2×1-reconstructed Si0.5Ge0.5(100) surface, one Cl per dimer atom, etch step (*Ge)(*Si)(*SiCl)GeCl + Cl(g) → (*Si)(*SiCl)GeCl2 + *Ge• (Cl• breaking the Ge-Ge back bond), at a site where one Ge atom starts bonded to Cl at 2.16, Si at 2.41, Si at 2.47, Ge at 2.44 Å, 1.22 nm² cell by r²SCAN+rVV10 (remark: its electronic state is in doubt; one random arrangement of the alloy; other bonds change too) => d_Ge-Cl (new bond, product) 2.20 Å